{"compound": "an extra Ru atom in amorphous Nb2O5", "system": "mean over cells' lowest sites", "method": "r2SCAN", "remark": "not checked against measurements; a learned potential made the glass; charge or spin leaves the guest in some cells", "transition level ε(+1/0) measured from the VBM [eV]": 2.67}
{"compound": "substitutional hydrogen on an oxygen site, H_O, in amorphous indium gallium zinc oxide (In:Ga:Zn = 1:1:4)", "method": "HISS", "remark": "a learned potential made the glass; not checked against measurements", "standard deviation over sites of the reaction energy per H for filling the vacancy from H2 gas, charge state 0 empty and +1 filled, Fermi level at the CBM [eV]": 0.23, "standard deviation over sites of the reaction energy per H for filling the vacancy from H2 gas, charge state +2 empty and +1 filled, Fermi level at the CBM [eV]": 0.32}